1. Hf₃CN₂ (Immm), (011) slab, terminated by a half-occupied layer of Hf over N, Hf and C: DFT (r2SCAN) isotropic surface stress f (tensile positive) 0.6 N/m
2. CuRb₂Br₃ (Pnma), (013) slab, terminated by Cu over Rb: r2SCAN+rVV10 isotropic surface stress f (tensile positive) 0.1 N/m
3. D019 SnFe₃ (P6₃/mmc), (101̄0) slab, terminated by Sn over Fe: DFT (r2SCAN) isotropic surface stress f (tensile positive) 2.0 N/m
4. RuV₈ (I4/mmm), (100) slab, terminated by 3 V over V₂Ru: DFT (r2SCAN) isotropic surface stress f (tensile positive) 2.5 N/m
5. Sc₅As₄Se (Immm), (011) slab, terminated by a half-occupied layer of Se over Sc: DFT (r2SCAN) isotropic surface stress f (tensile positive) 0.7 N/m
6. RhZr (Pnma), (210) slab, terminated by Rh over Zr: DFT (r2SCAN) isotropic surface stress f (tensile positive) 2.1 N/m
7. C₂₄H₃₂CuN₄O₆ (P1̄), (100) slab, terminated by H (out of CH₃) over H (out of CH₂), CH (out of CH₂), H, CO, CH₂ (out of CH₃) and H: r2SCAN+rVV10 isotropic surface stress f (tensile positive) -0.1 N/m
8. Ru₂Lu₅O₁₂ (C2/m), (111̄) slab, terminated by Lu over 2 O: DFT (r2SCAN) isotropic surface stress f (tensile positive) 2.0 N/m